DFT results

Calculations on a Mn adatom on Ta(110) with RPBE (remark: the same calculation in r2SCAN+rVV10 missed its lab check on metal adatoms) yield an adsorption energy from the free atom (negative if bound) of -3.034 eV. Calculations on a Cr adatom on Ir(111) with RPBE (remark: the same calculation in r2SCAN+rVV10 missed its lab check on metal adatoms) yield an adsorption energy from the free atom (negative if bound) of -3.019 eV. Calculations on an isolated Ru adatom on 2 ML of pseudomorphic Cu on Rh(111) with PBEsol (remark: the same calculation in r2SCAN+rVV10 missed its lab check on metal adatoms; the added element's arrangement is assumed) yield an adsorption energy from the free atom (negative if bound) of -4.277 eV. Calculations on a single Mo adatom on Cu(111) with Pd in a quarter of its top layer with r²SCAN+rVV10 (remark: this method missed its lab check on metal adatoms; the added element's arrangement is assumed) yield an adsorption energy from the free atom (negative if bound) of -2.592 eV. Calculations on a single Mo adatom on Ru(0001) with Ir in a quarter of its top layer with r²SCAN+rVV10 (remark: this method missed its lab check on metal adatoms; the program warned about an electronic state; the added element's arrangement is assumed) yield an adsorption energy from the free atom (negative if bound) of -4.964 eV. With PBEsol, we obtain for an isolated Ti adatom on Ti(0001) (remark: the same calculation in r2SCAN+rVV10 missed its lab check on metal adatoms; the program warned about an electronic state) an adsorption energy from the free atom (negative if bound) of -5.085 eV. Calculations on a single Co adatom on Co(0001) with Mg in a quarter of its top layer with r²SCAN+rVV10 (remark: this method missed its lab check on metal adatoms; the added element's arrangement is assumed) yield an adsorption energy from the free atom (negative if bound) of -4.259 eV. With PBEsol, we obtain for a single Ru adatom on Mo(110) with Al in a quarter of its top layer (remark: the same calculation in r2SCAN+rVV10 missed its lab check on metal adatoms; the added element's arrangement is assumed) an adsorption energy from the free atom (negative if bound) of -6.934 eV.